DFT results

crystal  case  theory  remark  result
BH₂Cl* → BH₂* + Cl* on Ir(111)  -  optB88-vdW//rev-vdW-DF2  the same calculation in rev-vdW-DF2 missed its lab check; the barrier may be far too high, as the path may not begin at the reactant's lowest pose; further bonds break past the saddle  forward activation barrier from the adsorbed reactant 1.05 eV; transition-state energy referenced to the vapor-phase reactant -0.86 eV
freestanding (112)-oriented tetragonal HfO₂ (P42/nmc) thin film with a thickness of 7 cation layers  indexed on a 3.6 × 3.6 × 5.2 Å cell, bare  r2SCAN+rVV10  not checked against measurements; the film left that phase as it relaxed, and what it became depends on the search  mean cation–anion bond length in cation layer 1 (numbered from the higher-vacuum-level side) 2.064 Å; mean cation–anion bond length in cation layer 2 (numbered from the higher-vacuum-level side) 2.084 Å; mean cation–anion bond length in cation layer 3 (numbered from the higher-vacuum-level side) 2.126 Å; mean cation–anion bond length in cation layer 4 (numbered from the higher-vacuum-level side) 2.121 Å; mean cation–anion bond length in cation layer 5 (numbered from the higher-vacuum-level side) 2.121 Å; mean cation–anion bond length in cation layer 6 (numbered from the higher-vacuum-level side) 2.081 Å